Relaxed structures from a DFT study of interstitial Hf at the 30° Shockley partial in Si (Fd-3m)

They can include metastable forms and reference structures, such as a clean host or a free molecule. Learned potentials proposed many of the starting structures, and made any amorphous part.

The defect in the dipole's cell (HfSi576, charge +1, net moment 1 μB), relaxed in r2SCAN:
577
Lattice="20.5541 -18.8822 0.9265 19.5229 18.8822 -0.7957 0 0 15.3992" pbc="T T T"
Si 11.997 9.029 -0.317
Si 27.569 9.823 -0.264
Si 16.5 5.889 -0.15
Si 25.378 6.679 -0.172
Si 25.361 9.026 -0.184
Si 14.236 9.81 -0.204
Si 14.266 12.178 -0.185
Si 16.55 3.533 -0.082
Si 23.219 3.534 -0.065
Si 23.17 5.887 -0.122
Si 18.725 6.669 -0.121
Si 18.709 9.025 -0.139
Si 20.932 9.808 -0.135
Si 20.942 12.164 -0.109
Si 16.507 12.954 -0.121
Si 23.161 12.951 -0.134
Si 16.566 15.313 -0.052
Si 23.198 15.307 -0.071
Si 21.013 2.742 -0.041
Si 18.809 16.108 -0.025
Si 12.38 -0.411 0.14
Si 18.91 -0.398 0.088
Si 14.551 0.389 0.07
Si 21.114 0.389 0.073
Si 12.423 -2.779 0.265
Si 25.744 -2.754 0.265
Hf 30.361 -0.984 0.295
Si 28.065 -6.667 0.406
Si 10.29 -6.036 0.434
Si 10.286 -3.727 0.434
Si 30.323 -5.917 0.511
Si 30.345 -3.546 0.509
Si 8.05 -6.727 0.554
Si 5.881 -2.773 0.668
Si 32.66 -2.717 0.805
Si 5.956 -0.392 0.844
Si 3.792 0.41 0.934
Si 39.561 -0.408 1.062
Si 32.827 -0.333 1.097
Si 37.373 0.402 1.104
Si 4.067 2.765 1.158
Si 6.335 3.53 1.24
Si 6.378 5.894 1.318
Si 33.116 3.59 1.421
Si 33.129 5.935 1.469
Si 8.627 6.646 1.519
Si 28.701 6.713 1.612
Si 28.69 9.052 1.632
Si 10.878 9.83 1.584
Si 9.188 -0.625 1.715
Si 10.951 2.694 1.68
Si 30.909 2.835 1.688
Si 13.137 5.88 1.681
Si 26.502 5.903 1.74
Si 15.36 9.031 1.735
Si 13.174 3.516 1.763
Si 26.536 3.55 1.789
Si 19.842 5.882 1.813
Si 15.368 6.669 1.759
Si 22.058 6.666 1.804
Si 22.039 9.019 1.787
Si 17.592 9.81 1.782
Si 24.254 9.802 1.751
Si 17.611 12.17 1.807
Si 24.256 12.15 1.773
Si 19.841 12.954 1.824
Si 17.678 2.744 1.866
Si 24.341 2.747 1.859
Si 19.894 3.528 1.873
Si 19.892 15.311 1.893
Si 22.118 16.108 1.877
Si 15.595 -0.401 2.044
Si 22.263 -0.401 1.992
Si 28.608 -0.34 2.036
Si 11.248 0.367 2.037
Si 17.799 0.392 2.009
Si 24.466 0.394 1.961
Si 17.971 -16.112 2.085
Si 20.197 -15.316 2.07
Si 20.243 -12.959 2.146
Si 20.172 -3.538 2.117
Si 15.724 -2.755 2.129
Si 22.388 -2.753 2.127
Si 15.819 -12.165 2.197
Si 22.473 -12.176 2.164
Si 15.819 -9.814 2.226
Si 22.488 -9.816 2.196
Si 18.036 -9.029 2.19
Si 24.722 -9.036 2.246
Si 18.012 -6.676 2.179
Si 24.709 -6.671 2.227
Si 13.571 -5.907 2.241
Si 20.229 -5.892 2.171
Si 13.527 -3.554 2.191
Si 26.906 -3.512 2.223
Si 11.388 -9.067 2.346
Si 26.943 -5.88 2.31
Si 9.172 -2.885 2.326
Si 29.2 -9.853 2.406
Si 11.376 -6.729 2.369
Si 29.143 -2.691 2.361
Si 30.833 0.582 2.392
Si 31.461 -6.67 2.489
Si 6.945 -5.958 2.498
Si 6.964 -3.619 2.543
Si 33.704 -5.899 2.653
Si 33.754 -3.53 2.742
Si 7.259 0.365 2.693
Si 36.016 -2.764 2.803
Si 2.724 -0.406 2.853
Si 0.536 0.401 2.901
Si 36.219 -0.401 2.986
Si 34.032 0.426 3.076
Si 7.48 2.706 3.148
Si 34.198 2.787 3.309
Si 32.031 6.712 3.419
Si 9.749 3.432 3.536
Si 9.754 5.824 3.478
Si 29.79 6.027 3.549
Si 11.996 9.027 3.538
Si 29.79 3.718 3.563
Si 11.989 6.646 3.58
Si 14.232 9.816 3.646
Si 27.584 9.807 3.585
Si 14.318 2.736 3.729
Si 27.639 2.812 3.73
Si 16.495 5.884 3.7
Si 23.181 5.884 3.727
Si 18.72 6.667 3.729
Si 25.391 6.676 3.675
Si 18.708 9.024 3.709
Si 25.369 9.026 3.665
Si 20.932 9.808 3.714
Si 14.256 12.187 3.669
Si 20.949 12.166 3.738
Si 16.497 12.96 3.731
Si 23.17 12.953 3.713
Si 21.023 2.743 3.807
Si 16.543 3.527 3.769
Si 23.23 3.53 3.784
Si 16.552 15.321 3.805
Si 23.22 15.31 3.773
Si 18.791 16.109 3.828
Si 18.951 -0.397 3.926
Si 25.505 -0.397 3.94
Si 21.153 0.39 3.912
Si 21.279 -16.114 3.988
Si 16.889 -15.31 4.035
Si 23.521 -15.321 4.016
Si 19.053 -2.75 4.031
Si 12.228 -0.43 4.046
Si 14.44 0.386 3.951
Si 27.663 0.458 3.983
Si 16.917 -12.955 4.105
Si 23.577 -12.962 4.092
Si 19.138 -12.17 4.079
Si 19.145 -9.814 4.111
Si 21.369 -9.032 4.117
Si 21.348 -6.676 4.105
Si 16.901 -5.893 4.105
Si 23.574 -5.896 4.136
Si 16.846 -3.541 4.054
Si 23.523 -3.54 4.071
Si 12.416 -2.776 4.122
Si 25.746 -2.744 4.118
Si 25.819 -12.188 4.16
Si 12.51 -9.837 4.241
Si 25.843 -9.821 4.184
Si 14.714 -9.031 4.161
Si 14.692 -6.682 4.154
Si 28.083 -9.042 4.302
Si 28.092 -6.662 4.259
Si 10.247 -5.917 4.29
Si 10.227 -3.556 4.297
Si 30.358 -3.464 4.314
Si 8.049 -6.728 4.405
Si 30.331 -5.85 4.368
Si 5.923 -2.793 4.509
Si 6.138 -0.431 4.631
Si 32.63 -2.726 4.655
Si 3.931 0.392 4.736
Si 30.882 0.592 4.813
Si 39.471 -0.403 4.927
Si 32.962 -0.395 5.006
Si 37.266 0.401 4.976
Si 4.087 2.756 4.996
Si 6.349 3.52 5.073
Si 6.386 5.888 5.158
Si 33.127 3.617 5.257
Si 33.137 5.953 5.325
Si 30.924 2.866 5.397
Si 8.632 6.645 5.364
Si 10.877 9.837 5.435
Si 10.924 2.68 5.545
Si 13.128 5.869 5.535
Si 28.698 6.719 5.514
Si 28.69 9.057 5.507
Si 13.159 3.501 5.617
Si 26.496 5.911 5.604
Si 15.361 6.662 5.608
Si 22.061 6.665 5.65
Si 15.358 9.026 5.581
Si 22.039 9.017 5.634
Si 17.591 9.807 5.628
Si 24.253 9.8 5.598
Si 24.253 12.147 5.625
Si 17.614 12.167 5.65
Si 17.683 2.745 5.712
Si 24.336 2.748 5.723
Si 19.898 3.529 5.72
Si 26.528 3.561 5.661
Si 19.844 5.883 5.659
Si 19.844 12.954 5.668
Si 19.9 15.312 5.732
Si 22.127 16.11 5.715
Si 15.631 -0.401 5.849
Si 28.962 -0.383 5.788
Si 17.826 0.393 5.831
Si 17.953 -16.116 5.945
Si 20.183 -15.32 5.926
Si 22.237 -0.403 5.869
Si 24.43 0.395 5.861
Si 20.234 -12.962 5.998
Si 15.826 -12.156 6.046
Si 22.465 -12.175 6.016
Si 22.484 -9.816 6.046
Si 18.038 -9.026 6.042
Si 18.012 -6.674 6.033
Si 20.228 -5.892 6.023
Si 13.533 -3.557 6.04
Si 20.172 -3.538 5.969
Si 15.729 -2.755 5.97
Si 22.388 -2.755 5.978
Si 11.093 0.348 5.986
Si 15.822 -9.807 6.077
Si 24.718 -9.037 6.096
Si 24.71 -6.675 6.075
Si 13.576 -5.91 6.083
Si 26.91 -3.522 6.076
Si 11.39 -9.07 6.172
Si 11.38 -6.733 6.17
Si 26.944 -5.887 6.154
Si 29.147 -2.716 6.159
Si 29.203 -9.854 6.253
Si 31.451 -6.665 6.328
Si 9.147 -2.875 6.303
Si 6.94 -5.961 6.352
Si 6.948 -3.624 6.42
Si 33.694 -5.898 6.514
Si 33.739 -3.53 6.593
Si 2.773 -0.403 6.638
Si 7.1 0.394 6.642
Si 36 -2.764 6.665
Si 0.575 0.401 6.695
Si 36.156 -0.399 6.907
Si 9.147 -0.623 6.957
Si 33.952 0.427 7.015
Si 7.452 2.724 7.017
Si 34.162 2.786 7.162
Si 9.748 5.83 7.331
Si 32.03 6.719 7.274
Si 9.735 3.442 7.392
Si 29.848 3.545 7.404
Si 29.831 5.907 7.397
Si 11.986 6.648 7.431
Si 11.996 9.027 7.384
Si 27.569 9.824 7.437
Si 16.5 5.889 7.548
Si 25.378 6.681 7.53
Si 25.361 9.028 7.516
Si 14.235 9.809 7.494
Si 14.265 12.176 7.511
Si 14.331 2.736 7.576
Si 27.656 2.769 7.573
Si 16.55 3.533 7.616
Si 23.22 3.533 7.639
Si 23.171 5.886 7.579
Si 18.725 6.669 7.576
Si 18.709 9.025 7.557
Si 20.932 9.808 7.563
Si 20.943 12.164 7.587
Si 16.507 12.953 7.576
Si 23.162 12.952 7.562
Si 16.569 15.311 7.644
Si 23.2 15.307 7.624
Si 27.823 0.421 7.704
Si 21.014 2.742 7.66
Si 18.811 16.107 7.671
Si 21.291 -16.115 7.829
Si 12.38 -0.411 7.84
Si 18.912 -0.398 7.789
Si 25.619 -0.401 7.761
Si 14.551 0.389 7.77
Si 21.117 0.389 7.775
Si 16.865 -15.315 7.891
Si 23.532 -15.324 7.854
Si 23.581 -12.965 7.935
Si 19.133 -12.174 7.932
Si 16.837 -3.538 7.905
Si 23.526 -3.539 7.92
Si 19.044 -2.751 7.881
Si 16.91 -12.958 7.958
Si 25.824 -12.195 8.003
Si 19.145 -9.817 7.962
Si 25.844 -9.826 8.03
Si 14.708 -9.034 8.013
Si 21.369 -9.033 7.968
Si 14.682 -6.684 8.007
Si 21.351 -6.676 7.954
Si 16.892 -5.892 7.956
Si 23.577 -5.896 7.984
Si 12.423 -2.779 7.965
Si 25.752 -2.75 7.963
Si 12.494 -9.818 8.095
Si 28.083 -9.044 8.15
Si 28.088 -6.664 8.107
Si 10.29 -6.037 8.133
Si 10.286 -3.728 8.134
Si 30.323 -5.843 8.211
Si 30.333 -3.453 8.157
Si 8.051 -6.727 8.254
Si 5.883 -2.774 8.364
Si 32.606 -2.721 8.518
Si 5.959 -0.392 8.534
Si 3.796 0.411 8.619
Si 39.562 -0.407 8.746
Si 37.373 0.4 8.789
Si 4.069 2.764 8.854
Si 6.336 3.53 8.938
Si 32.831 -0.38 8.955
Si 6.378 5.894 9.016
Si 33.12 3.609 9.132
Si 33.136 5.948 9.178
Si 8.627 6.646 9.217
Si 28.701 6.718 9.318
Si 28.69 9.056 9.335
Si 10.877 9.838 9.281
Si 9.187 -0.625 9.412
Si 10.951 2.694 9.379
Si 30.916 2.869 9.372
Si 13.138 5.879 9.381
Si 26.502 5.909 9.442
Si 15.361 9.03 9.433
Si 24.252 9.807 9.449
Si 13.174 3.516 9.463
Si 26.539 3.558 9.493
Si 19.84 5.884 9.512
Si 15.368 6.668 9.458
Si 22.057 6.667 9.503
Si 22.038 9.02 9.486
Si 17.593 9.808 9.479
Si 17.615 12.167 9.502
Si 24.255 12.154 9.471
Si 19.844 12.953 9.521
Si 17.677 2.745 9.565
Si 24.346 2.748 9.564
Si 19.892 3.529 9.572
Si 19.9 15.309 9.586
Si 22.124 16.108 9.572
Si 15.595 -0.4 9.743
Si 22.269 -0.4 9.694
Si 28.839 -0.379 9.695
Si 11.246 0.368 9.736
Si 17.798 0.392 9.708
Si 24.476 0.395 9.665
Si 17.97 -16.115 9.784
Si 20.195 -15.318 9.769
Si 20.241 -12.962 9.845
Si 20.17 -3.536 9.814
Si 15.724 -2.754 9.829
Si 22.385 -2.753 9.82
Si 15.824 -12.157 9.9
Si 22.471 -12.179 9.863
Si 15.822 -9.808 9.927
Si 22.485 -9.82 9.895
Si 18.038 -9.026 9.89
Si 24.718 -9.042 9.944
Si 18.013 -6.674 9.879
Si 24.705 -6.68 9.924
Si 13.571 -5.906 9.941
Si 20.229 -5.891 9.87
Si 13.527 -3.553 9.891
Si 26.9 -3.533 9.927
Si 11.389 -9.065 10.049
Si 26.937 -5.894 10.002
Si 9.172 -2.884 10.025
Si 29.124 -2.711 10.01
Si 30.911 0.6 9.962
Si 29.202 -9.853 10.102
Si 11.376 -6.727 10.07
Si 31.456 -6.661 10.165
Si 6.945 -5.957 10.198
Si 6.964 -3.618 10.242
Si 33.706 -5.909 10.353
Si 33.76 -3.547 10.418
Si 7.256 0.366 10.39
Si 36.027 -2.775 10.501
Si 2.74 -0.406 10.539
Si 0.558 0.401 10.58
Si 36.313 -0.42 10.706
Si 34.151 0.387 10.791
Si 7.479 2.706 10.847
Si 34.21 2.763 11.002
Si 32.033 6.716 11.124
Si 9.749 3.433 11.235
Si 9.754 5.824 11.177
Si 11.997 9.029 11.232
Si 29.802 3.716 11.263
Si 29.794 6.025 11.252
Si 11.989 6.647 11.279
Si 14.236 9.812 11.347
Si 27.583 9.809 11.288
Si 14.317 2.736 11.43
Si 27.65 2.808 11.424
Si 16.495 5.885 11.4
Si 23.179 5.887 11.426
Si 18.72 6.667 11.428
Si 25.386 6.687 11.371
Si 18.708 9.024 11.408
Si 25.366 9.034 11.362
Si 20.931 9.81 11.414
Si 14.264 12.181 11.364
Si 20.948 12.167 11.437
Si 16.507 12.951 11.429
Si 23.17 12.954 11.413
Si 21.021 2.744 11.506
Si 16.542 3.527 11.469
Si 23.228 3.533 11.483
Si 16.57 15.309 11.496
Si 23.219 15.311 11.473
Si 18.807 16.107 11.523
Si 18.949 -0.396 11.624
Si 25.528 -0.398 11.643
Si 21.15 0.392 11.608
Si 27.69 0.448 11.564
Si 21.285 -16.114 11.684
Si 16.893 -15.313 11.735
Si 23.525 -15.32 11.713
Si 19.053 -2.75 11.73
Si 12.226 -0.429 11.746
Si 14.438 0.386 11.651
Si 16.921 -12.957 11.805
Si 23.579 -12.961 11.79
Si 19.14 -12.172 11.779
Si 19.145 -9.815 11.811
Si 21.368 -9.034 11.816
Si 21.345 -6.678 11.803
Si 16.902 -5.892 11.805
Si 23.57 -5.899 11.832
Si 16.846 -3.54 11.753
Si 23.509 -3.542 11.767
Si 12.416 -2.775 11.822
Si 25.727 -2.749 11.803
Si 25.821 -12.187 11.858
Si 12.511 -9.834 11.944
Si 25.844 -9.82 11.882
Si 14.715 -9.029 11.862
Si 14.693 -6.68 11.854
Si 28.085 -9.041 11.999
Si 28.092 -6.661 11.952
Si 10.246 -5.915 11.991
Si 30.331 -5.838 12.049
Si 10.226 -3.554 11.997
Si 30.361 -3.446 11.982
Si 8.048 -6.726 12.107
Si 5.923 -2.792 12.209
Si 32.651 -2.736 12.338
Si 6.136 -0.429 12.331
Si 3.929 0.393 12.436
Si 30.993 0.597 12.432
Si 39.541 -0.409 12.619
Si 33.049 -0.415 12.697
Si 37.365 0.399 12.664
Si 4.087 2.757 12.695
Si 6.35 3.52 12.773
Si 6.387 5.889 12.858
Si 33.141 3.602 12.952
Si 33.143 5.942 13.023
Si 30.94 2.85 13.093
Si 8.633 6.646 13.063
Si 10.879 9.838 13.13
Si 10.923 2.68 13.244
Si 13.128 5.869 13.234
Si 28.699 6.715 13.215
Si 28.691 9.054 13.209
Si 13.159 3.501 13.317
Si 26.523 3.576 13.338
Si 26.492 5.921 13.294
Si 15.362 6.661 13.309
Si 22.059 6.667 13.349
Si 15.359 9.025 13.283
Si 22.037 9.019 13.335
Si 17.592 9.806 13.33
Si 24.252 9.801 13.299
Si 24.251 12.149 13.326
Si 28.989 -0.365 13.404
Si 17.682 2.746 13.411
Si 24.337 2.749 13.419
Si 19.896 3.53 13.419
Si 19.843 5.884 13.359
Si 17.616 12.165 13.353
Si 19.845 12.953 13.37
Si 19.901 15.31 13.434
Si 22.128 16.11 13.417
Si 15.63 -0.401 13.549
Si 17.825 0.393 13.529
Si 24.426 0.395 13.547
Si 17.97 -16.116 13.641
Si 20.194 -15.316 13.625
Si 22.233 -0.402 13.564
Si 20.24 -12.959 13.697
Si 15.829 -12.157 13.745
Si 22.469 -12.174 13.716
Si 22.485 -9.816 13.745
Si 18.038 -9.027 13.741
Si 18.011 -6.674 13.733
Si 20.228 -5.892 13.723
Si 13.533 -3.557 13.74
Si 20.169 -3.538 13.668
Si 15.73 -2.755 13.671
Si 22.384 -2.753 13.676
Si 11.091 0.348 13.686
Si 15.823 -9.809 13.777
Si 24.718 -9.038 13.794
Si 24.703 -6.677 13.772
Si 13.576 -5.909 13.784
Si 26.938 -5.892 13.843
Si 26.866 -3.528 13.763
Si 29.082 -2.724 13.784
Si 11.389 -9.068 13.872
Si 11.379 -6.732 13.87
Si 29.204 -9.851 13.95
Si 31.465 -6.657 14.001
Si 9.146 -2.874 14.003
Si 6.938 -5.96 14.053
Si 6.946 -3.622 14.121
Si 33.71 -5.898 14.211
Si 33.764 -3.529 14.272
Si 2.783 -0.403 14.349
Si 7.095 0.394 14.346
Si 36.029 -2.765 14.352
Si 0.59 0.4 14.409
Si 36.268 -0.411 14.571
Si 9.144 -0.622 14.659
Si 34.092 0.403 14.655
Si 7.45 2.724 14.718
Si 34.182 2.769 14.853
Si 9.747 5.83 15.031
Si 32.028 6.713 14.967
Si 9.734 3.442 15.092
Si 29.859 3.52 15.104
Si 29.834 5.89 15.095
Si 11.985 6.649 15.129
Si 27.647 2.8 15.246
Si 14.331 2.736 15.275
Si 25.595 -0.413 15.447
Si 27.765 0.463 15.368
Si 21.295 -16.114 15.53
Si 16.875 -15.315 15.586
Si 23.534 -15.323 15.556
Si 23.583 -12.964 15.635
Si 19.136 -12.172 15.631
Si 16.838 -3.539 15.605
Si 23.518 -3.539 15.621
Si 19.045 -2.751 15.582
Si 16.915 -12.959 15.655
Si 25.825 -12.195 15.704
Si 19.146 -9.816 15.661
Si 25.842 -9.826 15.73
Si 14.707 -9.036 15.712
Si 21.37 -9.032 15.668
Si 14.681 -6.686 15.707
Si 21.351 -6.676 15.654
Si 16.891 -5.893 15.656
Si 23.577 -5.895 15.684
Si 12.493 -9.822 15.792
Si 28.082 -9.049 15.85
